DFT results

DFT-HSE06 run on pyrochlore Y2Ge2O7 (Fd-3m), Cl on O's site, site 48f at 0.42 0.12 0.12 (remark: further charges may be stable) finished: transition level above valence band (+1/-1) = 5.09 eV, transition level below conduction band (+1/-1) = 0.10 eV
DFT-HSE06 run on tetragonal ordered Mg₀.₇₅Zn₀.₂₅O (P4/mmm), chlorine on the oxygen site (ClO), 1d site at (0.5, 0.5, 0.5) finished: transition level above valence band (+1/0) = 4.49 eV, transition level below conduction band (+1/0) = 0.03 eV
PBE0 run on alpha-alumina, copper-lanthanum pair (Cuᵢ–La(Al)) (remark: La_Al–Cu_i(+4) may not be converged) finished: transition level above valence band (+4/+3) = 0.39 eV
DFT-HSE06 run on alpha-quartz silica (P3₂21), cadmium on the silicon site (CdSi) finished: transition level above valence band (-1/-2) = 3.27 eV, transition level below conduction band (-1/-2) = 4.54 eV
DD-RSH-CAM run on tetragonal ordered CdTe₀.₅Se₀.₅ (P-4m2), hydrogen at an interstitial site (Hᵢ) finished: transition level above valence band (+1/-1) = 1.61 eV, transition level below conduction band (+1/-1) = 0.15 eV
DD-RSH-CAM run on triclinic scandium(III) sulfide (P-1), phosphorus on the sulfur site (PS), on the 2i (0.01, 0.71, 0.88) site finished: transition level above valence band (+1/0) = 0.88 eV, transition level below conduction band (+1/0) = 1.76 eV, transition level above valence band (0/-1) = 0.98 eV, transition level below conduction band (0/-1) = 1.66 eV
DFT-r2SCAN run on zinc blende cadmium telluride (F-43m), vacancy-silver pair (VCd–AgCd) (remark: Ag_Cd–v_Cd can rearrange into a lower defect) finished: transition level above valence band (-1/-2) = 0.50 eV
r²SCAN+rVV10 with HSE06 band edges run on LaSe2 (P21/c), As on Se's site, site 4e at 0.5 0.68 0.38 finished: transition level above valence band (0/-1) = 0.01 eV, transition level below conduction band (0/-1) = 0.67 eV
PBE0 run on zinc blende boron nitride, silicon-carbon pair (SiB–CB) (remark: at or just beyond a band edge in HSE06) finished: transition level above valence band (0/-1) = 6.20 eV, transition level below conduction band (0/-1) = 0.36 eV
r²SCAN with HSE06 band edges run on pyrite-type platinum diphosphide (Pa-3), oxygen on the phosphorus site (OP) (remark: further charges may be stable) finished: transition level above valence band (+1/0) = 0.86 eV, transition level below conduction band (+1/0) = 0.82 eV, transition level above valence band (0/-1) = 1.14 eV, transition level below conduction band (0/-1) = 0.54 eV
DFT-HSE06 run on orthorhombic rubidium tetracyanoplatinate (Imma), oxygen on the nitrogen site (ON), on the 8i (0.22, 0.25, 0.97) site finished: transition level above valence band (+1/0) = 2.65 eV, transition level below conduction band (+1/0) = 0.84 eV
r²SCAN with HSE06 band edges run on 27R-silicon carbide (R3m), hydrogen at an interstitial site (Hᵢ) finished: transition level above valence band (+1/-1) = 1.83 eV, transition level below conduction band (+1/-1) = 1.09 eV
DFT-HSE06 run on beta-strontium orthosilicate (P2₁/c), missing oxygen atom (VO), 4e Wyckoff site, (x, y, z) = (0.15, 0.68, 0.64) (remark: further charges may be stable) finished: transition level above valence band (+2/0) = 3.54 eV, transition level below conduction band (+2/0) = 2.80 eV
r²SCAN with HSE06 band edges run on GeNb2O6 (Cc), N on O's site, site 4a at 0.06 0.08 0.29 finished: transition level above valence band (0/-1) = 0.93 eV, transition level below conduction band (0/-1) = 1.76 eV
DFT-HSE06 run on tetragonal barium zirconate (I4/mcm), zirconium self-interstitial (Zrᵢ) (remark: further charges may be stable) finished: transition level above valence band (+4/+3) = 3.48 eV, transition level below conduction band (+4/+3) = 1.22 eV, transition level above valence band (+3/+2) = 3.97 eV, transition level below conduction band (+3/+2) = 0.73 eV, transition level above valence band (+2/0) = 4.11 eV, transition level below conduction band (+2/0) = 0.59 eV
DFT-HSE06 run on C (Fd-3m), interstitial Cu finished: transition level above valence band (+1/0) = 3.35 eV, transition level below conduction band (+1/0) = 1.95 eV, transition level above valence band (0/-1) = 4.70 eV, transition level below conduction band (0/-1) = 0.60 eV
DD-RSH-CAM run on wolframite-type scandium tantalate, tantalum self-interstitial (Taᵢ) (remark: further charges may be stable) finished: transition level above valence band (-2/-3) = 6.19 eV, transition level below conduction band (-2/-3) = 0.89 eV
r²SCAN with HSE06 band edges run on half-Heusler SnAuSc (F-43m), antimony on the tin site (SbSn) finished: transition level above valence band (+1/0) = 0.29 eV, transition level below conduction band (+1/0) = 0.02 eV
r²SCAN with HSE06 band edges run on Pb3GeO5 (P21), Ge vacancy finished: transition level above valence band (+3/+2) = 0.75 eV, transition level below conduction band (+3/+2) = 2.55 eV, transition level above valence band (-1/-2) = 1.35 eV, transition level below conduction band (-1/-2) = 1.96 eV, transition level above valence band (-2/-4) = 1.68 eV, transition level below conduction band (-2/-4) = 1.63 eV
r²SCAN+rVV10 with HSE06 band edges run on monoclinic dilithium naphthalenedicarboxylate (P2₁/c), fluorine on the oxygen site (FO), 4e Wyckoff site, (x, y, z) = (0.1, 0.67, 0.57) (remark: further charges may be stable) finished: transition level above valence band (+1/0) = 1.80 eV, transition level below conduction band (+1/0) = 1.46 eV
DD-RSH-CAM run on rhombohedral K₃CO₃F (R-3c), missing oxygen atom (VO) (remark: further charges may be stable) finished: transition level above valence band (+2/+1) = 3.19 eV, transition level below conduction band (+2/+1) = 6.05 eV, transition level above valence band (+1/0) = 4.82 eV, transition level below conduction band (+1/0) = 4.43 eV
r²SCAN with HSE06 band edges run on γ-bismuth triborate (P2₁/c), hydrogen at an interstitial site (Hᵢ) finished: transition level above valence band (+1/-1) = 3.82 eV, transition level below conduction band (+1/-1) = 1.11 eV
DFT-HSE06 run on α-lanthanum sulfide, fluorine on the sulfur site (FS), 4c site (0.01, 0.25, 0.39) finished: transition level above valence band (+1/0) = 1.71 eV, transition level below conduction band (+1/0) = 0.02 eV
DFT-HSE06 run on orthorhombic Ca₃SiO (Imma), missing oxygen atom (VO) (remark: further charges may be stable) finished: transition level above valence band (+1/0) = 0.05 eV, transition level below conduction band (+1/0) = 0.54 eV